First-principles data

At the DD-RSH-CAM level, H_i in argyrodite (Ag8GeS6) shows a transition level above valence band (+1/0) of 1.75 eV and a transition level below conduction band (+1/0) of 0.01 eV.
According to PBE0, the Y_Hf–v_O center in baddeleyite-type HfO2 has a binding energy (positive if they attract) (Y_Hf(-1) + v_O(+2) → Y_Hf–v_O(+1)) of 0.78 eV, a binding energy (positive if they attract) (Y_Hf(-1) + v_O(+1) → Y_Hf–v_O(0)) of 0.54 eV, a binding energy (positive if they attract) (Y_Hf(-1) + v_O(0) → Y_Hf–v_O(-1)) of 0.05 eV and a binding energy (positive if they attract) (Y_Hf(-1) + v_O(-1) → Y_Hf–v_O(-2)) of -0.21 eV.
At the DD-RSH-CAM level, H_i in WSeS (P-6m2, no. 187) shows a transition level above valence band (+1/0) of 1.19 eV and a transition level below conduction band (+1/0) of 0.05 eV.
According to r2SCAN, a (01-1)-oriented Ga5Rh3 surface (P-1, no. 2) (top layer a half layer of Ga, then 2 Ga and Rh) has a surface energy of 1.43 J/m2.
At the r2SCAN level, a (001)-oriented Cu3Sr2O4Cl2 surface (I4/mmm, no. 139) (top layer a half layer of Cl, then Sr) shows a surface energy of 0.48 J/m2.
At the r²SCAN with HSE06 band edges level, Zr_Tm in AgTmSe2 (P2_12_12_1, no. 19) (in the growth that favours it most) shows a formation energy with Fermi level in mid gap of 0.88 eV.
According to HSE06, Na migration by the interstitial mechanism in BN (F-43m) (zinc-blende, charge +1) has a migration barrier (in all three dimensions) of 1.82 eV.
According to r2SCAN, a (10-10)-oriented Ru3LaSi2 surface (P6/mmm, no. 191) (top layer Si, then 2 Ru) has a work function of 4.87 eV.